* TiNi₅ (space group Cmmm, #65): PBEsol DOS within ~0.2 eV of EF 1.048 states/eV per atom, Hill shear modulus 94.55 GPa, Young's modulus (Voigt–Reuss–Hill average) 248.1 GPa, Voigt-Reuss-Hill Poisson ratio ν_VRH 0.312, polycrystalline longitudinal elastic wave velocity vl 6.340 km s⁻¹, polycrystalline transverse sound velocity 3.313 km s⁻¹
* Fe₃Al₂Ga (space group P-3m1, #164): HSE12s calculated bandgap energy 0.0 eV
* SiGa (space group I-4m2, #119): LDA DOS within ~0.2 eV of EF 0.415 states/eV per atom
* La₃Pd₂O₇ (space group I4/mmm, #139): r²SCAN atomic volume 14 A^3/atom